Computed values

a mean-field microkinetic model on optB88-vdW//rev-vdW-DF2 (worse than guessing on published processes) predicts that thermal ALD of CuAl on Al/Cu-terminated η2-CuAl(001) (axes b < c < a) from [Cu(Me-amd)]2, then Al(CH3)2Cl, then H2 (doses: 10 Pa for 2 s then 100 Pa for 10 s then 100 Pa for 10 s, with 5 s purges, Me-amd: N,N'-dimethylacetamidinate) (remark: this model missed its lab check; growth from the precursor alone may be false; the precursor already loosens a ligand as it lands; the model has no sink for the precursor's carbon, so any that stays limits growth; saturation is unsure, as dense layers rebuild the surface; unlimited, CVD-like growth from an endless supply of gas, off the film's composition, with solid C favoured; the amount may depend on the film's assumed reach) has a net Al loading per cycle at T = 400 °C of 66 atoms/nm² and a net Cu loading per cycle at T = 400 °C of 150 atoms/nm².